r2SCAN+rVV10 run on K₂Se(110) covered by RbBr(110), coincidence cell 2 finished: work of separation = 0.340 J/m², shortest distance across = 3.32 Å, interface dipole = -0.174 eV
r2SCAN+rVV10 run on Ta(110)/TiO₂(100) (rutile structure) interface (remark: this method failed a lab check: a work of adhesion's change between two substrates) finished: work of separation = 2.41 J/m², work of adhesion (at most twice the metal's surface energy) = 2.41 J/m², contact angle = 99.0 degrees
r2SCAN+rVV10 run on Fm-3m CaF2(111) on Immm K2PtS2(011) finished: work of separation = 0.433 J/m², shortest distance across = 2.54 Å, interface dipole = 0.613 eV
r2SCAN+rVV10 run on HfSi₂(021) covered by Pt(111) finished: work of separation = 4.42 J/m², shortest distance across = 2.25 Å, contact potential = 0.983 eV